Q: What does PBEsol ΔSCF on r²SCAN+rVV10 geometries give for a C atom (in C2H5S; bonded to 2 H, C and S) of reacted EtSH (split into C2H5S (on Si) and H (on O)) on dehydrated a-SiO2 (strained, exposed Si sites, 1.4 free OH nm⁻²) (coverage 0.69 per nm²) (remark: its lab check passed, but had no case like this; one small patch, and a learned potential made the glass; the surface is metastable, as it has a lower form; other products may be lower)?
A: The core-level C 1s binding energy (from the vacuum level of the adsorbate-free surface, calibrated to one measured line) is 290.87 eV.